Calculated properties

- LiZnBeAlO4 in I-4, tetragonal: HSE06 calculated least direct gap 5.76 eV
- GdTa3O9 in P21/m: HSE06 calculated least direct gap 5.05 eV
- CaB2TeO6 in P-31c, trigonal: r2SCAN calculated least direct gap 3.28 eV
- CrNb2O6 in P42/mnm, tetragonal: r2SCANh calculated least direct gap 1.04 eV, density 5.57 g/cm³
- Li2AgSiO4 in C2/c, monoclinic: HSE06 calculated least direct gap 2.14 eV, density 4.00 g/cm³, energy above competing phases 59 meV/atom
- Tl2MoO6 in P-1, triclinic: r2SCAN calculated least direct gap 1.14 eV
- Pb3(AsO4)2 in C2/c, monoclinic: r2SCANh calculated least direct gap 4.69 eV, density 7.47 g/cm³, energy above competing phases -64 meV/atom; vs observed: Pb3(AsO4)2 (phase not stated): density 7.8 g/cm³
- AgZn2InTe4 in I-4, tetragonal: HSE06 calculated least direct gap 1.34 eV
- Ca2TiGeO6 in P21/c, monoclinic: HSE06 calculated least direct gap 4.87 eV
- CsRbAg2(NO3)2F2 in P-6m2: HSE06 calculated least direct gap 3.67 eV
- FeIn2Se3S in P1, triclinic: r2SCAN+rVV10 calculated least direct gap 0.74 eV
- Pd3As2S6 in P-3m1, trigonal: HSE06 calculated least direct gap 1.21 eV
- W4B6O15 in R3, rhombohedral: r2SCAN+U calculated least direct gap 3.96 eV
- NaBiO2 in C2/c, monoclinic: HSE06 calculated least direct gap 1.97 eV
- GdLuY2RuBr5 in P42/nnm, tetragonal: HSE06 calculated least direct gap 0.69 eV
- LiCuTe in F-43m, cubic: HSEsol calculated least direct gap 2.16 eV, density 5.58 g/cm³